DFT results

formula & case & method & remark & log₁₀ of the reaction probability per gas-surface collision at 300 °C, without blocking by the layer \\
\hline
reaction Ru(tmm)(CO)3* → Ru(tmm)(CO)2* + CO* on Ru(10-15) precovered with 8.9 CO per nm² & 1.69 nm² cell, tmm: trimethylenemethane & harmonic transition-state theory on rev-vdW-DF2 & this method missed its lab check on clean surfaces' barriers; may be too fast, as any rise to the separated fragments isn't counted & 0.0 \\
reaction Ir(cod)(Cp)* → Ir(cyclo[CCH2CH2CHCHCH2CH2CH])(Cp)* + H* on Ir(211) precovered with 1.6 (Cp) per nm² & 1.82 nm² cell, cod: 1,5-cyclooctadiene & harmonic transition-state theory on RPBE//rev-vdW-DF2 & the barrier may be far too high, as the path may not begin at the reactant's lowest pose; any barrier to entering the layer is left out; may be too fast, as any rise to the separated fragments isn't counted & -14.7 \\
bond-breaking step CH3OH* → CH3O* + hydrogen adatom on molybdenum (321) with a preadsorbed C6H6 density of 1.2 nm⁻² & A = 1.67 nm² & harmonic transition-state theory on rev-vdW-DF2 & this method missed its lab check on clean surfaces' barriers; any barrier to entering the layer is left out & 0.0 \\
reaction Cu(hfac)2* → Cu(hfac)* + hfac* on Al-terminated θ-CuAl2(001) precovered with 10.9 H per nm² & 1.83 nm² cell, hfac: hexafluoroacetylacetonate & harmonic transition-state theory on RPBE//rev-vdW-DF2 & the saddle has no imaginary mode on a rigid slab; the surface itself rearranges; the layer rearranges into a higher form than its reference, and a lower one may exist; may be too fast, as any rise to the separated fragments isn't counted & -0.4 \\